## C17H16N4S (space group No. 2)
HSE06 results
computed min. direct gap: 2.54 eV
computed SOC-corrected band gap: 2.48 eV